Computed values

We ran r2SCAN meta-GGA on PtReF6 (No. 12) and found that its magnetic moment is 0.00 μ_B/atom.
When CaGa2Se4 (No. 7) is calculated with r²SCAN+D3, the magnetic moment is 0.00 μ_B/atom.